Crystal, Space group, Case, Theory, Ionization energy [eV], experiment
ZrF4, P21/c, "(110) surface, ending in half a plane of F over F, half a plane of F and F, from the bulk band edges", DFT-HSE06, 12.44, -
CaMg2F6(20-1) slab, No. 12, "top layer F, then Mg, from the bulk band edges", DFT-HSE06, 10.28, -
Te2SO7(110) slab, No. 31, "top layer 2 O, then O, from the bulk band edges", DFT-HSE06, 8.30, -
CsOH·3H2O(100) slab, No. 14, "top layer 2 H, then 2 O, from the bulk band edges", r2SCAN+rVV10, 6.55, -
vacancy-ordered double perovskite Rb2PdBr6(110) slab, No. 225, "top layer 2 Br, then Rb2PdBr2, from the bulk band edges", DFT-HSE06, 7.27, -
Sr4RhO6(02-21) slab, No. 167, "top layer O, then Sr2O (out of Sr2O2) and O, from the bulk band edges", DFT-HSE06, 3.85, -
Ca2YSbO6(11-20) slab, No. 148, "top layer O, then O and O, from the bulk band edges", DFT-HSE06, 7.06, -
CrO2F2(100) slab, No. 14, "top layer F, then F and Cr, from the bulk band edges", DFT-HSE06, 9.92, -
SnGeS3, P21/c, "(110) surface, ending in Sn over S, from the bulk band edges", DFT-HSE06, 5.41, -
Sr3O2(AsO4), No. 36, "(010) surface, top layer 2 O, then O, As and 3 Sr, from the bulk band edges", DFT-HSE06, 6.95, -
Ag2CdSiTe4(001) slab, No. 121, "top layer half a plane of Ag, then 2 Te, from the bulk band edges", DFT-HSE06, 5.03, -
C7H9BrCuN(111) slab, No. 15, "top layer H (out of CH2), then half a plane of H, HBr (out of H2Br), half a plane of C2H2, H (out of H2Br), half a plane of H, CH, 2 H, CH (out of CH2), C, 2 C, CuC, 3 H, C, N and CuCH2Br, from the bulk band edges", r2SCAN+rVV10, 4.05, -
YSe2(100) slab, No. 14, "top layer half a plane of Se, then Y, from the bulk band edges", DFT-HSE06, 5.99, -
BaIr2Si9(001) slab, No. 15, "top layer Si, then 2 Si, from the bulk band edges", DFT-HSE06, 4.43, -
YAB (YAl3(BO3)4), R32, "(11-23) surface, ending in 3 O over B, from the bulk band edges", DFT-r2SCAN, 7.56, -
cubic BaSnO3(210) slab, No. 221, "top layer half a plane of BaO, then SnO2, from the bulk band edges", DFT-HSE06, 5.92, BaSnO3 (Pm-3m): ionisation energy = 7.01 eV